## Ba₄SiGeO₈ (space group #31)
r2SCAN-L results
remark: doubtful
hole effective mass (harmonic mean over directions): 3.651 mₑ

## YCuOSe (space group #129)
N12 results
hole effective mass (harmonic mean over directions): 0.547 mₑ
arithmetic mean of the Voigt and Reuss shear moduli: 43.51 GPa
VRH Young's modulus: 111.8 GPa
C11: 183.6 GPa
C12: 56.28 GPa

## CuTaO₃ (space group #148)
mTASK results
remark: doubtful
hole effective mass (harmonic mean over directions): 5.607 mₑ

## Cs₂Sn₂Br₂Cl₃I (space group #38)
HSE06 results
hole effective mass (harmonic mean over directions): 0.179 mₑ